First-principles data

SevenNet-l3i5 (machine-learned potential) gives ordered GeS1.4Se0.6 [P3m1, trigonal] (remark: doubtful: it includes the strain energy of another functional's geometry) a formation energy of -0.16 eV atom⁻¹.
GGA-PBE predicts that ScGaO3 [P63/mmc] has a hole conductivity effective mass (directional harmonic mean) of 1.111 mₑ.